Calculated properties

Q: What does r²SCAN give for a (104)-oriented surface of Sc₄Ni₃Ru (P4/mmm) (remark: on (104), S nearest to Ru and Sc, H to Ru, at a higher saddle than the lowest, with the bond at 1.39 Å)?
A: The r²SCAN transition state energy for dissociative chemisorption of H₂S is -1.011 eV.